Computed values

Compound & Case & Theory & Remark & Result \\
\hline
amorphous mixed oxide of indium, gallium and zinc in the atomic proportions 1:4:1 & O atom (bonded to 2 In and 2 Ga; 3.54 Å from the defect) at an O vacancy (charge +2; the missing O was bonded to 3 Ga; nearest metals Ga at 2.4 Å, Ga at 2.8 Å, Ga at 2.9 Å, Ga at 3.2 Å and Ga at 3.3 Å) & LAK on r2SCAN geometries & such values missed their lab check; a learned potential made the glass; includes a lasting rearrangement of the glass & ¹⁷O quadrupolar coupling constant C_Q 3.08 MHz \\
amorphous mixed oxide of indium, gallium and zinc in the atomic proportions 2:3:1 & O atom (bonded to 1 In and 2 Ga; 3.51 Å from the defect) at interstitial H (charge +1; as a hydroxyl; nearest metals Ga at 2.3 Å, Ga at 2.5 Å, Ga at 2.5 Å, Ga at 2.9 Å and Zn at 3.0 Å) & HSE06 on r2SCAN geometries & such values missed their lab check; a learned potential made the glass; includes a lasting rearrangement of the glass & ¹⁷O quadrupolar coupling constant C_Q 5.49 MHz \\
amorphous mixed oxide of indium, gallium and zinc in the atomic proportions 1:3:6 & O atom (bonded to 2 Ga and 2 Zn; 3.86 Å from the defect) at an O vacancy holding two H (charge 0; as two H on metals; the missing O was bonded to 3 In and 1 Zn; nearest metals Zn at 2.3 Å, In at 2.3 Å, In at 2.4 Å, In at 2.5 Å and In at 3.0 Å) & LAK on r2SCAN geometries & such values missed their lab check; a learned potential made the glass & ¹⁷O quadrupolar coupling constant C_Q -1.65 MHz \\
amorphous mixed oxide of indium, gallium and zinc in the atomic proportions 1:2:1 & O atom (bonded to 1 In and 3 Ga; 4.00 Å from the defect) at interstitial H (charge -1; as H on metal; nearest metals Zn at 1.6 Å, Zn at 1.8 Å, Zn at 2.9 Å, In at 3.3 Å and Ga at 3.5 Å) & HSE06 on r2SCAN geometries & such values missed their lab check; a learned potential made the glass; usually not the lowest form at this charge; includes a lasting rearrangement of the glass & ¹⁷O quadrupolar coupling constant C_Q 4.23 MHz \\
gallium zinc oxide (amorphous, 1 Ga per 2 Zn) & O atom (bonded to 1 Ga and 2 Zn; 2.97 Å from the defect) at an O vacancy holding one H (charge +1; as H on metal; the missing O was bonded to 1 Ga and 2 Zn; nearest metals Ga at 1.7 Å, Zn at 1.9 Å, Zn at 3.3 Å, Zn at 3.3 Å and Ga at 3.3 Å) & HSE06 on r2SCAN geometries & such values missed their lab check; a learned potential made the glass & ¹⁷O quadrupolar coupling constant C_Q -5.40 MHz \\
indium zinc oxide (amorphous, 1 In per 2 Zn) & O atom (bonded to 1 In and 2 Zn; 3.99 Å from the defect) at an O vacancy holding one H (charge +1; as H on metal; the missing O was bonded to 1 In and 3 Zn; nearest metals Zn at 1.7 Å, Zn at 2.0 Å, Zn at 2.3 Å, In at 2.8 Å and In at 3.1 Å) & LAK on r2SCAN geometries & such values missed their lab check; a learned potential made the glass; includes a lasting rearrangement of the glass & ¹⁷O quadrupolar coupling constant C_Q 4.02 MHz \\
amorphous mixed oxide of indium, gallium and zinc in the atomic proportions 3:2:1 & O atom (bonded to 1 In and 2 Ga; 2.79 Å from the defect) at interstitial H (charge -1; as H on metal; nearest metals Ga at 1.6 Å, Zn at 1.8 Å, Ga at 2.9 Å, Ga at 3.2 Å and In at 3.4 Å) & HSE06 on r2SCAN geometries & such values missed their lab check; a learned potential made the glass; usually not the lowest form at this charge & ¹⁷O quadrupolar coupling constant C_Q 6.60 MHz \\
amorphous mixed oxide of indium, gallium and zinc in the atomic proportions 2:1:1 & O atom (of a hydroxyl; neighbours In at 2.12 Å (which has 6 O), In at 2.12 Å (6 O); H at 0.966 Å; 0.97 Å from the defect) at interstitial H (charge +1; as a hydroxyl; nearest metals In at 2.5 Å, In at 2.5 Å, Ga at 2.5 Å, Ga at 2.5 Å and In at 2.9 Å) & LAK on r2SCAN geometries & such values missed their lab check; a learned potential made the glass & ¹⁷O quadrupolar coupling constant C_Q -6.80 MHz; EFG tensor asymmetry 0.09 \\
a-InGaZnO$_4$ cooled at a rate of 3 × 10¹² K/s & O atom (bonded to 3 In and 1 Ga; 2.75 Å from the defect) at an O vacancy (charge +2; the missing O was bonded to 2 In and 1 Ga; nearest metals Ga at 2.3 Å, In at 2.5 Å, Zn at 2.6 Å, In at 2.9 Å and Zn at 3.2 Å) & LAK on r2SCAN geometries & such values missed their lab check; a learned potential made the glass; includes a lasting rearrangement of the glass & ¹⁷O quadrupolar coupling constant C_Q 2.79 MHz \\
amorphous mixed oxide of indium, gallium and zinc in the atomic proportions 3:1:1 & O atom (bonded to 3 In and 1 Ga; 3.26 Å from the defect) at an O vacancy with one H 2.2 Å away (charge -1; as H on metal; the missing O was bonded to 2 In and 1 Zn; the metals nearest to the vacant site are In at 1.6 Å, Zn at 1.7 Å, In at 2.4 Å, Ga at 3.3 Å and In at 3.5 Å) & r2SCAN & such values missed their lab check; a learned potential made the glass; it may ionize in a larger cell; metals trap two of the electrons, and in HSE06 such forms are almost never as stable as charge +1 & ¹⁷O quadrupolar coupling constant C_Q -2.09 MHz; EFG tensor asymmetry 0.77 \\
indium gallium oxide (amorphous, 1 In per 5 Ga) & O atom (bonded to 1 In and 2 Ga; 3.16 Å from the defect) at an O vacancy holding one H (charge -1; as H on metal; the missing O was bonded to 3 Ga; nearest metals Ga at 1.9 Å, Ga at 2.1 Å, Ga at 2.2 Å, Ga at 3.2 Å and Ga at 3.3 Å) & r2SCAN & such values missed their lab check; a learned potential made the glass; metals trap two of the electrons, and in HSE06 such forms are almost never as stable as charge +1 & ¹⁷O quadrupolar coupling constant C_Q 4.67 MHz; EFG tensor asymmetry 0.76 \\
amorphous mixed oxide of indium, gallium and zinc in the atomic proportions 10:1:1 & O atom (bonded to 3 In and 1 Zn; 3.04 Å from the defect) at an O vacancy holding two H (charge 0; as two H on metals; the missing O was bonded to 3 In and 1 Ga; nearest metals Ga at 1.8 Å, In at 2.3 Å, In at 2.4 Å, In at 2.5 Å and In at 3.6 Å) & r2SCAN & such values missed their lab check; a learned potential made the glass; includes a lasting rearrangement of the glass & ¹⁷O quadrupolar coupling constant C_Q 3.34 MHz; EFG tensor asymmetry 0.19 \\